First-principles data

With r²SCANh, we obtain for Ti15AuCa16O48 (P1, no. 1) an average volume per atom of 11.2 Å^3/atom.
With r²SCAN, we obtain for the Sr10As2Se7(010) surface (P-1, no. 2) an E_surf of 0.78 J/m².
With GGA-PBEsol, we obtain for NbZr2N3 (P-3m1, no. 164) a ρ of 7.75 g/cm3, a formation energy with respect to competing phases of 52 meV atom⁻¹ and a Fermi-level density of states of 0.35 per eV per atom.
Calculations on the (113) surface of V3RuSi8 (P4/mmm) with LDA yield an E_surf of 2.28 J/m².